orthorhombic silicon diphosphide (Pbam), nanosheet, 2 monolayers by r2SCAN+D3(BJ) => electron band mass 0.26 m_0
WZrC$_{2}$ (11$\bar{2}$0) surface (P$\bar{6}$m2), 4.6 Å thick layer by PBEsol => density of states N(E) averaged over approximately E$_{F}$ ± 0.2 eV 0.804 states/eV per atom
Ga$_{4}$PN$_{3}$ (P3m1) by PBE => D$_{calc}$ 5.304 g/cc, mean NN distance 2.016 Å, a-axis length 3.370 Å, lattice parameter c 11.20 Å, average distance between N and its 4 nearest neighbours 2.020 Å, average distance between P and its 4 nearest neighbours 2.275 Å
ordered Mg$_{0.5}$Zn$_{0.5}$Se (R$\bar{3}$m) by r2SCAN => a-axis length 3.818 Å, lattice parameter c 18.69 Å